At the SevenNet-l3i5 (machine-learned potential) level, Hf$_2$TiSnO$_8$ (Immm) shows a mean atomic volume of 12.2 Å³ per atom.

According to PW91, cubic perovskite RbZnF$_3$ (Pm$\bar{3}$m) ((111) plane strained biaxially by +0.5%) has an electron band mass of 0.42 m_e.

According to PBE+U, Cu$_3$Mn$_2$VO$_6$ (Cm) has a unit-cell edge length a of 5.612 Å, a b-axis length of 3.010 Å, a c-axis length of 34.43 Å and a β (conventional cell) of 93.70 °.

At the GGA-PBEsol level, In$_2$PSb (R3m) shows a formation enthalpy of -0.08 eV/atom.

At the GGA-PBEsol level, Ruddlesden-Popper Sr$_2$TiO$_4$ (I4/mmm) (ε$_{biax}$ = +1.5% in the (100) plane, all other strains zero) shows an E$_{strained}$ − E$_{unstrained}$ of 6.043 meV/atom and an average in-plane normal stress (+ tensile, − compressive) of 4.619 GPa.

According to GGA-PBEsol, Al$_3$As$_2$Sb (Imm2) (+1% [010] uniaxial strain) has a mean atomic volume of 25.0 Å³ per atom.

At the PET-OMat-S (machine-learned potential) level, GeGa$_2$Te$_4$ (I$\bar{4}$m2) shows a lowest zone-centre optic mode frequency (negative when imaginary) of -95.96 cm⁻¹.

At the GGA-PBEsol level, HgAs$_2$O$_6$ (P$\bar{3}$1m) (ε$_{biax}$ = +2.25% in the (0001) plane, all other strains zero) shows a lowest zone-centre optic mode frequency (negative when imaginary) of 85.90 cm⁻¹.

According to rev-vdW-DF2, SnReS$_4$ (P3m1) has a formation enthalpy of -0.33 eV/atom.

According to GGA-PBE, GdHgPb (P6$_3$/mmc) has a highest spin magnetic moment among all atomic sites of 6.808 μB.

According to GGA-PBE, PtCuAl$_3$ (I4mm) has a DOS within ~0.2 eV of E$_F$ of 0.300 states/eV per atom.

According to GGA-PBEsol, TiMo$_3$Al$_2$C$_2$ (P3m1) (+1% [0001] uniaxial strain) has a unit-cell edge length a of 2.991 Å, a c-axis length of 13.55 Å, a crystal density of 6.541 g cm⁻³, a mean nearest-neighbor separation of 2.262 Å, a minimum first-shell coordination distance d$_{min}$ of Mo of 2.099 Å and a longest center-to-vertex distance in the Mo coordination polyhedron of 2.104 Å.